Computed values

With PBE0-D3(BJ), we obtain for gaseous V(NtBu)(NEtMe)3 a shortest V-N bond length (center to ligand) of 1.630 Å, a max. V-N bond length (central atom to ligand) of 1.874 Å, an IAO charge on the central V of 1.22 e and a QTAIM atomic charge q(V) at the central atom of 2.02 e.